MgFeVMo3O14 in P21
functional: r2SCAN+U
minimum V–O interatomic distance: 1.61 Å
minimum Mo–O interatomic distance: 1.69 Å
minimum Fe–O interatomic distance: 1.94 Å
minimum Mg–O interatomic distance: 2.00 Å

rubidium thallium zirconium telluride (RbTlZrTe3) in P21/m
functional: r2SCAN+rVV10
minimum Zr–Te interatomic distance: 2.79 Å
minimum Tl–Te interatomic distance: 3.26 Å
minimum Rb–Te interatomic distance: 3.60 Å

C14H20O2S in P1
functional: r2SCAN+rVV10
minimum H–O interatomic distance: 0.98 Å
minimum C–H interatomic distance: 1.08 Å
distance between nearest carbon atoms: 1.33 Å
minimum O–S interatomic distance: 1.52 Å

calcium cobalt silicide (CaCoSi3) in I4mm
functional: r²SCAN
minimum Co–Si interatomic distance: 2.23 Å
minimum Ca–Si interatomic distance: 2.95 Å

olivine-type Mn2SiS4 in Pnma
functional: r²SCAN
minimum Si–S interatomic distance: 2.11 Å
minimum Mn–S interatomic distance: 2.52 Å

cesium gold zirconium telluride (Cs2Au2ZrTe4) in C222
functional: r2SCAN+rVV10
minimum Zr–Te interatomic distance: 2.77 Å
minimum Au–Te interatomic distance: 2.78 Å
minimum Cs–Te interatomic distance: 3.88 Å

intermetallic Ni15ZnAl4 in P4/mmm
functional: r²SCAN
minimum Ni–Al interatomic distance: 2.49 Å
distance between nearest nickel atoms: 2.49 Å
minimum Ni–Zn interatomic distance: 2.49 Å

barium calcium manganese chloride (BaCaMn2Cl8) in P-3
functional: r2SCAN+U+rVV10
minimum Mn–Cl interatomic distance: 2.34 Å
minimum Ca–Cl interatomic distance: 2.69 Å
minimum Ba–Cl interatomic distance: 3.47 Å

potassium vanadium sulfide (K3VS4) in Pnma
functional: r2SCAN+rVV10
minimum V–S interatomic distance: 2.14 Å
minimum K–S interatomic distance: 3.10 Å

C30H24N6 in P-1
functional: r2SCAN+rVV10
minimum C–H interatomic distance: 1.08 Å
minimum C–N interatomic distance: 1.16 Å
distance between nearest carbon atoms: 1.21 Å

TiPdAuIn in F-43m
functional: r²SCAN
minimum Pd–In interatomic distance: 2.82 Å
minimum Ti–Au interatomic distance: 2.82 Å

intermetallic Ca2Pt3ZnGa4 in P-4m2
functional: r²SCAN
minimum Pt–Ga interatomic distance: 2.49 Å
minimum Zn–Ga interatomic distance: 2.54 Å
minimum Ca–Pt interatomic distance: 3.20 Å

Nb2Ru5B2Sb in P4/mbm
functional: r²SCAN
minimum Ru–B interatomic distance: 2.17 Å
minimum Ru–Sb interatomic distance: 2.64 Å
minimum Nb–B interatomic distance: 2.72 Å

La6Ru2Ge in C2/c
functional: r²SCAN
minimum La–Ru interatomic distance: 2.70 Å
minimum La–Ge interatomic distance: 3.09 Å

B5H9 in I4mm
functional: r2SCAN+rVV10
minimum B–H interatomic distance: 1.18 Å

intermetallic Ba3Mg in Cmcm
functional: r²SCAN
minimum Ba–Mg interatomic distance: 3.92 Å